Computed values

We ran LAK on r²SCAN geometries on SnO<sub>2</sub> (space group P42/mnm) with 2.08% of the Sn atoms replaced by Bi (5.7×10²⁰ cm⁻³) (without spin-orbit coupling, periodic arrangement of neutral dopant atoms, undoped bulk r2SCAN cell dimensions) (remark: not checked against measurements) and found that its calculated mean energy of the majority-spin Bi s level in the gap (above the valence band edge) is 1.41 eV, its calculated bottom of the majority-spin Bi s level in the gap (above the valence band edge) is 1.26 eV, its calculated top of the majority-spin Bi s level in the gap (above the valence band edge) is 1.44 eV, its filling of the majority-spin Bi s level in the gap is 100 % and its share on Bi of the majority-spin Bi s level in the gap is 31 %.